When CsTlTi4V6O24 [#148] (temperature: 300) is calculated with HSE, the lattice thermal conductivity along the most conductive direction at room temperature from the Boltzmann transport equation with HSE06 is 1.50 W/m·K, the direction-averaged LTC in the isotopically pure limit at room temperature (phonon BTE at the HSE06 level) is 1.48 W/m·K, the 4-phonon scattering normalised by total scattering for heat-transporting modes at room temperature (phonon Boltzmann equation, HSE06 hybrid DFT) is 17.9 %, the Λ50 at room temperature (phonon BTE, HSE06) is 1.5 nm, the lattice thermal conductivity along the a axis at room temperature from the Boltzmann transport equation with HSE06 is 1.47 W/m·K and the HSE06 phonon thermal conductivity in the b direction at room temperature from Boltzmann transport theory is 1.47 W/m·K.
When CaDyTiNbO4N2 [#6] is calculated with r²SCAN (remark: 4f moments left out), the magnetic moment per atom is 0.00 μ_B/atom.